Computed values

crystal; case; theory; remark; result
iPrOH adsorbed on fluorinated rutile TiO2(110), with 5.2 terminal F and 5.2 bridging F per nm²; molecular adsorption, coverage 0.87 nm⁻²; r2SCAN+rVV10; the surface is metastable, as it has a lower form; "shortest bond from adsorbate O to surface Ti 2.18 Å; shortest donor-H-to-acceptor distance in O-H···F hydrogen bonds from the adsorbate 1.70 Å; largest change in C-O bond length on adsorption 0.034 Å; largest change in O-H bond length on adsorption 0.020 Å"
RuO₄/O-terminated TiN(111), the O filling every site of the would-be next N layer; molecular adsorption, coverage 1.08 nm⁻²; vdW-DF2; "an idealized termination; a bond of the surface opens"; shortest bond from adsorbate O to surface Ti 1.76 Å
OH adsorbed on bare C54-TiSi2(001); coverage 0.64 per nm², intact; rev-vdW-DF2; "the thin slab distorts; the surface is metastable, as it has a lower form"; shortest bond from adsorbate O to surface Ti 1.82 Å